DFT results

Formula & Functional & Remark & Result \\
\hline
RhGe on AlGaN2(000-1) & r2SCAN with HSE06 band edges & this method failed its lab check & Φ$_{Bn}$ 2.32 eV; Φ$_{Bp}$ 1.87 eV \\
Cr (110) on top of MgF$_2$ (101) (rutile type) & r2SCAN+rVV10 with HSE06 band edges & - & Φ$_{Bn}$ 2.85 eV \\
P6/mmm VB2(10-11) on P63/m Si3N4(10-10) & r2SCAN+rVV10 with HSE06 band edges & this method failed a lab check: a barrier's change between two metals on one substrate & Φ$_{Bn}$ 3.11 eV; Φ$_{Bp}$ 2.68 eV \\
TiSi$_2$ (010) (Cmcm) contact on cubic TiCoSb (110) & r2SCAN+rVV10 with HSE06 band edges & this method failed a lab check: a barrier's change between two metals on one substrate & Φ$_{Bn}$ 0.47 eV; Φ$_{Bp}$ 0.93 eV \\
TiN (110)/1L-WSSe (S side down) junction & r2SCAN+rVV10 with HSE06 band edges & this method failed a lab check: a barrier's change between two contacts, against spectra & Φ$_{Bn}$ 0.277 eV; Φ$_{Bp}$ 1.653 eV \\
cubic YP (100) contact on monoclinic SrNb$_2$O$_6$ (011) & r2SCAN+rVV10 with HSE06 band edges & this method failed a lab check: a barrier's change between two metals on one substrate & Φ$_{Bn}$ 0.71 eV; Φ$_{Bp}$ 3.80 eV \\
RuAl (110) on top of HfO$_2$ (101) (tetragonal zirconia structure) & r2SCAN+rVV10 with HSE06 band edges & - & Φ$_{Bn}$ 2.37 eV \\
amorphous Sc$_{0.8}$B$_{0.2}$O$_{1.5}$ on a 4H-SiC substrate & r2SCAN with hybrid band edges & a learned potential made the glass; this method failed a lab check: barrier for electrons & conduction band discontinuity (Sc$_{0.8}$B$_{0.2}$O$_{1.5}$ relative to 4H-SiC) 1.08 eV \\
Rh2Ge on Si(001) & r2SCAN with HSE06 band edges & - & Φ$_{Bn}$ 0.63 eV; Φ$_{Bp}$ 0.49 eV \\
HfOs on Si(111) & r2SCAN with HSE06 band edges & this method failed its lab check & Φ$_{Bn}$ 0.35 eV; Φ$_{Bp}$ 0.77 eV \\
Ti (11-20)/1L-MoS$_2$ junction & r2SCAN+rVV10 with HSE06 band edges & the sheet didn't stay whole; this method failed a lab check: a barrier's change between two contacts, against spectra & Φ$_{Bn}$ 1.151 eV; Φ$_{Bp}$ 0.926 eV \\
ZrZn on a CdTe (110) substrate & r2SCAN with HSE06 band edges & this method failed its lab check & Φ$_{Bn}$ -0.12 eV; Φ$_{Bp}$ 1.37 eV \\